DFT results

r2SCAN+U shifted to the HSE06 gap predicts that CdCr₂O₁₄P₄ (#2) has a refractive index at long wavelengths of 1.74, an electronic permittivity of 3.02, a refractive index at 589 nm of 1.76, a birefringence at long wavelengths of 0.029, a birefringence at 589 nm of 0.031 and a Abbe number of 49.
r²SCAN gives AcO₇Ta₂Tl (#123) a nearest neighbours (Ta–O) of 1.78 Å, a nearest neighbours (Ac–O) of 2.75 Å and a nearest neighbours (Tl–O) of 3.13 Å.
r²SCAN predicts that Ag2FeGeS4 (I-42m) has a volume of 21 Å³/atom.
r²SCAN predicts that the 155Gd Mössbauer spectrum of GdGaO3 (R-3c) has an isomer shift against a source in SmPd3 (Gd) of 0.58 mm/s, a quadrupole coupling (Gd) of 9.27 mm/s, a field gradient Vzz (Gd) of 21.1 ×10²¹ V/m² and a field gradient's asymmetry (Gd) of 0.00.